Conduction electrons in monoclinic GaCd2CuS4 (Cm, No. 8) was studied in r2SCAN + spin-orbit coupling (remark: The undoped crystal's own electrons and holes change the coefficient by 10 μV/K or more up to 10¹⁸ per cm³ at 600 K and up to 10¹⁹ at 900 K, and the second set's often at heavier doping and lower temperature too. Those values hang on the gap, and on giving electrons and holes the same relaxation time. r2SCAN usually makes a gap too narrow. HSE06 gives these bands a gap of 1.13 eV), where its maximum power factor divided by relaxation time at 300 K equals 1.4 ×10¹⁰ W/(m K² s), its maximum power factor divided by relaxation time at 600 K equals 4.2 ×10¹⁰ W/(m K² s) and its maximum power factor divided by relaxation time at 900 K equals 9.1 ×10¹⁰ W/(m K² s).

Within r²SCAN, zircon-type yttrium phosphate is found to have a static relative permittivity of 8.6. When it is measured, the static permittivity is 8.1 (xenotime, natural mineral).

tetragonal BeCN2 (I-4m2, No. 119) was studied in r²SCAN (remark: signs depend on the cell's orientation), where its piezoelectric stress coefficient e15 equals -0.06 C/m² and its piezoelectric stress coefficient e31 equals 0.45 C/m².

Within r2SCAN+rVV10 and r2SCAN, BaLa2S4 (Pnma) is found to have a band center of the strongest IR absorption of 188 1/cm, an intensity of the strongest infrared line of 789 km/mol, a total infrared absorption intensity of 3461 km/mol and a highest LO frequency of the IR-active modes of 311 1/cm.